Simulation summary

| Compound | Symmetry | Functional | Result |
|---|---|---|---|
| Y$_{3}$InO$_{6}$ | R-3 | DFT-r2SCAN | O rms displacement ⟨u²⟩^(1/2) per Cartesian component at 0 K 5.5 pm; O rms displacement ⟨u²⟩^(1/2) per Cartesian component at 300 K 7.9 pm; Y rms displacement ⟨u²⟩^(1/2) per Cartesian component at 0 K 3.4 pm; Y rms displacement ⟨u²⟩^(1/2) per Cartesian component at 300 K 6.6 pm; In rms displacement ⟨u²⟩^(1/2) per Cartesian component at 0 K 3.2 pm; In rms displacement ⟨u²⟩^(1/2) per Cartesian component at 300 K 6.5 pm |
| YBi(PO4)2 | I-4m2 | DFT-r2SCAN | Bi rms displacement ⟨u²⟩^(1/2) per Cartesian component at 0 K 3.0 pm; Bi rms displacement ⟨u²⟩^(1/2) per Cartesian component at 300 K 7.0 pm |
| monoclinic yttrium sesquioxide | - | DFT-r2SCAN | O rms displacement ⟨u²⟩^(1/2) per Cartesian component at 0 K 5.7 pm; O rms displacement ⟨u²⟩^(1/2) per Cartesian component at 300 K 8.2 pm; Y rms displacement ⟨u²⟩^(1/2) per Cartesian component at 0 K 3.5 pm; Y rms displacement ⟨u²⟩^(1/2) per Cartesian component at 300 K 6.8 pm |
| ordered Mg$_{0.5}$Zn$_{0.5}$O | Pmc2$_{1}$ | DFT-r2SCAN | O rms displacement ⟨u²⟩^(1/2) per Cartesian component at 0 K 5.4 pm; O rms displacement ⟨u²⟩^(1/2) per Cartesian component at 300 K 7.9 pm; Mg rms displacement ⟨u²⟩^(1/2) per Cartesian component at 0 K 5.0 pm; Mg rms displacement ⟨u²⟩^(1/2) per Cartesian component at 300 K 7.8 pm; Zn rms displacement ⟨u²⟩^(1/2) per Cartesian component at 0 K 4.2 pm; Zn rms displacement ⟨u²⟩^(1/2) per Cartesian component at 300 K 8.1 pm |
| PtIn$_{6}$Ga$_{2}$O$_{8}$ | Fm-3m | DFT-r2SCAN | O rms displacement ⟨u²⟩^(1/2) per Cartesian component at 0 K 5.4 pm; O rms displacement ⟨u²⟩^(1/2) per Cartesian component at 300 K 7.8 pm; Ga rms displacement ⟨u²⟩^(1/2) per Cartesian component at 0 K 3.7 pm; Ga rms displacement ⟨u²⟩^(1/2) per Cartesian component at 300 K 6.8 pm; In rms displacement ⟨u²⟩^(1/2) per Cartesian component at 0 K 3.5 pm; In rms displacement ⟨u²⟩^(1/2) per Cartesian component at 300 K 7.4 pm |
| HfGeTe4 | Cmc21 | DFT-r2SCAN | Ge rms displacement ⟨u²⟩^(1/2) per Cartesian component at 0 K 4.3 pm; Ge rms displacement ⟨u²⟩^(1/2) per Cartesian component at 300 K 10.1 pm; Te rms displacement ⟨u²⟩^(1/2) per Cartesian component at 0 K 3.9 pm; Te rms displacement ⟨u²⟩^(1/2) per Cartesian component at 300 K 10.6 pm; Hf rms displacement ⟨u²⟩^(1/2) per Cartesian component at 0 K 3.2 pm; Hf rms displacement ⟨u²⟩^(1/2) per Cartesian component at 300 K 9.1 pm |
| magnesium tin nitride | Pna2$_{1}$ | DFT-r2SCAN | N rms displacement ⟨u²⟩^(1/2) per Cartesian component at 0 K 5.2 pm; N rms displacement ⟨u²⟩^(1/2) per Cartesian component at 300 K 7.1 pm; Mg rms displacement ⟨u²⟩^(1/2) per Cartesian component at 0 K 5.0 pm; Mg rms displacement ⟨u²⟩^(1/2) per Cartesian component at 300 K 7.3 pm; Sn rms displacement ⟨u²⟩^(1/2) per Cartesian component at 0 K 3.2 pm; Sn rms displacement ⟨u²⟩^(1/2) per Cartesian component at 300 K 6.2 pm |
| Ba2ZnTeO6 | Fm-3m | DFT-r2SCAN | Ba rms displacement ⟨u²⟩^(1/2) per Cartesian component at 0 K 3.4 pm; Ba rms displacement ⟨u²⟩^(1/2) per Cartesian component at 300 K 7.3 pm |
| InAl7N8 | Cm | DFT-r2SCAN | N rms displacement ⟨u²⟩^(1/2) per Cartesian component at 0 K 4.8 pm; N rms displacement ⟨u²⟩^(1/2) per Cartesian component at 300 K 5.9 pm; Al rms displacement ⟨u²⟩^(1/2) per Cartesian component at 0 K 4.2 pm; Al rms displacement ⟨u²⟩^(1/2) per Cartesian component at 300 K 5.6 pm; In rms displacement ⟨u²⟩^(1/2) per Cartesian component at 0 K 3.2 pm; In rms displacement ⟨u²⟩^(1/2) per Cartesian component at 300 K 5.8 pm |
| indium(II) sulfide | Pnnm | DFT-r2SCAN | S rms displacement ⟨u²⟩^(1/2) per Cartesian component at 0 K 5.3 pm; S rms displacement ⟨u²⟩^(1/2) per Cartesian component at 300 K 11.0 pm; In rms displacement ⟨u²⟩^(1/2) per Cartesian component at 0 K 4.3 pm; In rms displacement ⟨u²⟩^(1/2) per Cartesian component at 300 K 11.6 pm |
| hafnium trisulphide | P2$_{1}$/m | DFT-r2SCAN | S rms displacement ⟨u²⟩^(1/2) per Cartesian component at 0 K 5.1 pm; S rms displacement ⟨u²⟩^(1/2) per Cartesian component at 300 K 9.4 pm; Hf rms displacement ⟨u²⟩^(1/2) per Cartesian component at 0 K 3.1 pm; Hf rms displacement ⟨u²⟩^(1/2) per Cartesian component at 300 K 7.7 pm |
| TlDyP2Se6 | P21 | DFT-r2SCAN | P rms displacement ⟨u²⟩^(1/2) per Cartesian component at 0 K 4.7 pm; P rms displacement ⟨u²⟩^(1/2) per Cartesian component at 300 K 10.7 pm; Se rms displacement ⟨u²⟩^(1/2) per Cartesian component at 0 K 4.7 pm; Se rms displacement ⟨u²⟩^(1/2) per Cartesian component at 300 K 12.3 pm; Dy rms displacement ⟨u²⟩^(1/2) per Cartesian component at 0 K 3.7 pm; Dy rms displacement ⟨u²⟩^(1/2) per Cartesian component at 300 K 11.2 pm |
| Ti3O3N2 | Cmcm | DFT-r2SCAN | N rms displacement ⟨u²⟩^(1/2) per Cartesian component at 0 K 5.0 pm; N rms displacement ⟨u²⟩^(1/2) per Cartesian component at 300 K 6.4 pm; O rms displacement ⟨u²⟩^(1/2) per Cartesian component at 0 K 5.7 pm; O rms displacement ⟨u²⟩^(1/2) per Cartesian component at 300 K 8.0 pm; Ti rms displacement ⟨u²⟩^(1/2) per Cartesian component at 0 K 3.9 pm; Ti rms displacement ⟨u²⟩^(1/2) per Cartesian component at 300 K 6.1 pm |
| ordered GeSe$_{0.75}$S$_{0.25}$ | P-1 | DFT-r2SCAN | S rms displacement ⟨u²⟩^(1/2) per Cartesian component at 0 K 5.6 pm; S rms displacement ⟨u²⟩^(1/2) per Cartesian component at 300 K 11.9 pm; Ge rms displacement ⟨u²⟩^(1/2) per Cartesian component at 0 K 4.9 pm; Ge rms displacement ⟨u²⟩^(1/2) per Cartesian component at 300 K 12.2 pm; Se rms displacement ⟨u²⟩^(1/2) per Cartesian component at 0 K 4.6 pm; Se rms displacement ⟨u²⟩^(1/2) per Cartesian component at 300 K 11.4 pm |
| Hf$_{3}$SnO$_{8}$ | P2 | DFT-r2SCAN | O rms displacement ⟨u²⟩^(1/2) per Cartesian component at 0 K 5.3 pm; O rms displacement ⟨u²⟩^(1/2) per Cartesian component at 300 K 7.6 pm; Sn rms displacement ⟨u²⟩^(1/2) per Cartesian component at 0 K 3.0 pm; Sn rms displacement ⟨u²⟩^(1/2) per Cartesian component at 300 K 5.9 pm; Hf rms displacement ⟨u²⟩^(1/2) per Cartesian component at 0 K 2.8 pm; Hf rms displacement ⟨u²⟩^(1/2) per Cartesian component at 300 K 6.3 pm |
| insoluble anhydrite (anhydrous calcium sulfate) | - | DFT-r2SCAN | O rms displacement ⟨u²⟩^(1/2) per Cartesian component at 0 K 6.2 pm; O rms displacement ⟨u²⟩^(1/2) per Cartesian component at 300 K 10.7 pm; S rms displacement ⟨u²⟩^(1/2) per Cartesian component at 0 K 4.2 pm; S rms displacement ⟨u²⟩^(1/2) per Cartesian component at 300 K 7.8 pm; Ca rms displacement ⟨u²⟩^(1/2) per Cartesian component at 0 K 4.9 pm; Ca rms displacement ⟨u²⟩^(1/2) per Cartesian component at 300 K 8.7 pm |
| zinc-blende InP | F-43m | DFT-r2SCAN | P rms displacement ⟨u²⟩^(1/2) per Cartesian component at 0 K 4.9 pm; P rms displacement ⟨u²⟩^(1/2) per Cartesian component at 300 K 9.8 pm; In rms displacement ⟨u²⟩^(1/2) per Cartesian component at 0 K 4.1 pm; In rms displacement ⟨u²⟩^(1/2) per Cartesian component at 300 K 10.3 pm |
| La$_{3}$CuSiSe$_{7}$ | P6$_{3}$ | DFT-r2SCAN | Si rms displacement ⟨u²⟩^(1/2) per Cartesian component at 0 K 4.8 pm; Si rms displacement ⟨u²⟩^(1/2) per Cartesian component at 300 K 8.8 pm; Cu rms displacement ⟨u²⟩^(1/2) per Cartesian component at 0 K 5.1 pm; Cu rms displacement ⟨u²⟩^(1/2) per Cartesian component at 300 K 11.8 pm; Se rms displacement ⟨u²⟩^(1/2) per Cartesian component at 0 K 4.3 pm; Se rms displacement ⟨u²⟩^(1/2) per Cartesian component at 300 K 9.3 pm |
| CaMg$_{5}$S$_{6}$ | C2/m | DFT-r2SCAN | Mg rms displacement ⟨u²⟩^(1/2) per Cartesian component at 0 K 6.0 pm; Mg rms displacement ⟨u²⟩^(1/2) per Cartesian component at 300 K 9.9 pm; S rms displacement ⟨u²⟩^(1/2) per Cartesian component at 0 K 5.1 pm; S rms displacement ⟨u²⟩^(1/2) per Cartesian component at 300 K 8.3 pm; Ca rms displacement ⟨u²⟩^(1/2) per Cartesian component at 0 K 4.9 pm; Ca rms displacement ⟨u²⟩^(1/2) per Cartesian component at 300 K 8.5 pm |
| strontium thiocyanate | C2/c | DFT-r2SCAN | Sr rms displacement ⟨u²⟩^(1/2) per Cartesian component at 0 K 4.7 pm; Sr rms displacement ⟨u²⟩^(1/2) per Cartesian component at 300 K 12.3 pm |
| Cu2SiS3 | Cmc21 | DFT-r2SCAN | Si rms displacement ⟨u²⟩^(1/2) per Cartesian component at 0 K 4.8 pm; Si rms displacement ⟨u²⟩^(1/2) per Cartesian component at 300 K 8.0 pm; S rms displacement ⟨u²⟩^(1/2) per Cartesian component at 0 K 4.9 pm; S rms displacement ⟨u²⟩^(1/2) per Cartesian component at 300 K 8.6 pm; Cu rms displacement ⟨u²⟩^(1/2) per Cartesian component at 0 K 5.2 pm; Cu rms displacement ⟨u²⟩^(1/2) per Cartesian component at 300 K 11.6 pm |
| Mg2InNbO6 | R3 | DFT-r2SCAN | O rms displacement ⟨u²⟩^(1/2) per Cartesian component at 0 K 5.4 pm; O rms displacement ⟨u²⟩^(1/2) per Cartesian component at 300 K 7.4 pm; Mg rms displacement ⟨u²⟩^(1/2) per Cartesian component at 0 K 5.0 pm; Mg rms displacement ⟨u²⟩^(1/2) per Cartesian component at 300 K 7.3 pm; Nb rms displacement ⟨u²⟩^(1/2) per Cartesian component at 0 K 3.1 pm; Nb rms displacement ⟨u²⟩^(1/2) per Cartesian component at 300 K 5.7 pm |
| CdZn4Se4S | Imm2 | DFT-r2SCAN | Cd rms displacement ⟨u²⟩^(1/2) per Cartesian component at 0 K 4.6 pm; Cd rms displacement ⟨u²⟩^(1/2) per Cartesian component at 300 K 12.7 pm |
| Ba$_{3}$Ge$_{2}$B$_{6}$O$_{16}$ | P-1 | DFT-r2SCAN | B rms displacement ⟨u²⟩^(1/2) per Cartesian component at 0 K 5.2 pm; B rms displacement ⟨u²⟩^(1/2) per Cartesian component at 300 K 8.1 pm; O rms displacement ⟨u²⟩^(1/2) per Cartesian component at 0 K 5.8 pm; O rms displacement ⟨u²⟩^(1/2) per Cartesian component at 300 K 10.1 pm; Ge rms displacement ⟨u²⟩^(1/2) per Cartesian component at 0 K 3.5 pm; Ge rms displacement ⟨u²⟩^(1/2) per Cartesian component at 300 K 7.2 pm |
| ZnIn$_{2}$Se$_{3}$S | P1 | DFT-r2SCAN | In rms displacement ⟨u²⟩^(1/2) per Cartesian component at 0 K 4.2 pm; In rms displacement ⟨u²⟩^(1/2) per Cartesian component at 300 K 11.4 pm |
| Be$_{2}$SnSiP$_{4}$ | I-4 | DFT-r2SCAN | Sn rms displacement ⟨u²⟩^(1/2) per Cartesian component at 0 K 3.6 pm; Sn rms displacement ⟨u²⟩^(1/2) per Cartesian component at 300 K 7.6 pm |
| Ruddlesden-Popper Ba$_{2}$ZrO$_{4}$ | I4/mmm | DFT-r2SCAN | O rms displacement ⟨u²⟩^(1/2) per Cartesian component at 0 K 6.7 pm; O rms displacement ⟨u²⟩^(1/2) per Cartesian component at 300 K 11.1 pm; Zr rms displacement ⟨u²⟩^(1/2) per Cartesian component at 0 K 3.2 pm; Zr rms displacement ⟨u²⟩^(1/2) per Cartesian component at 300 K 6.1 pm; Ba rms displacement ⟨u²⟩^(1/2) per Cartesian component at 0 K 3.8 pm; Ba rms displacement ⟨u²⟩^(1/2) per Cartesian component at 300 K 8.8 pm |
| bütschliite K$_{2}$Ca(CO$_{3}$)$_{2}$ | - | DFT-r2SCAN | Ca rms displacement ⟨u²⟩^(1/2) per Cartesian component at 0 K 4.8 pm; Ca rms displacement ⟨u²⟩^(1/2) per Cartesian component at 300 K 9.2 pm |
| tricopper nitride | Pm-3m | DFT-r2SCAN | N rms displacement ⟨u²⟩^(1/2) per Cartesian component at 0 K 5.1 pm; N rms displacement ⟨u²⟩^(1/2) per Cartesian component at 300 K 8.1 pm; Cu rms displacement ⟨u²⟩^(1/2) per Cartesian component at 0 K 4.8 pm; Cu rms displacement ⟨u²⟩^(1/2) per Cartesian component at 300 K 10.7 pm |
| barium zinc oxide | P3$_{1}$21 | DFT-r2SCAN | O rms displacement ⟨u²⟩^(1/2) per Cartesian component at 0 K 6.4 pm; O rms displacement ⟨u²⟩^(1/2) per Cartesian component at 300 K 10.9 pm; Zn rms displacement ⟨u²⟩^(1/2) per Cartesian component at 0 K 4.2 pm; Zn rms displacement ⟨u²⟩^(1/2) per Cartesian component at 300 K 8.7 pm; Ba rms displacement ⟨u²⟩^(1/2) per Cartesian component at 0 K 3.9 pm; Ba rms displacement ⟨u²⟩^(1/2) per Cartesian component at 300 K 9.7 pm |
| magnesium ditantalate | P4$_{2}$/mnm | DFT-r2SCAN | O rms displacement ⟨u²⟩^(1/2) per Cartesian component at 0 K 5.3 pm; O rms displacement ⟨u²⟩^(1/2) per Cartesian component at 300 K 7.2 pm; Mg rms displacement ⟨u²⟩^(1/2) per Cartesian component at 0 K 5.0 pm; Mg rms displacement ⟨u²⟩^(1/2) per Cartesian component at 300 K 7.2 pm; Ta rms displacement ⟨u²⟩^(1/2) per Cartesian component at 0 K 2.8 pm; Ta rms displacement ⟨u²⟩^(1/2) per Cartesian component at 300 K 6.4 pm |
| scheelite-type SrMoO4 | I41/a | DFT-r2SCAN | O rms displacement ⟨u²⟩^(1/2) per Cartesian component at 0 K 6.2 pm; O rms displacement ⟨u²⟩^(1/2) per Cartesian component at 300 K 10.4 pm; Sr rms displacement ⟨u²⟩^(1/2) per Cartesian component at 0 K 4.0 pm; Sr rms displacement ⟨u²⟩^(1/2) per Cartesian component at 300 K 8.5 pm; Mo rms displacement ⟨u²⟩^(1/2) per Cartesian component at 0 K 3.6 pm; Mo rms displacement ⟨u²⟩^(1/2) per Cartesian component at 300 K 7.9 pm |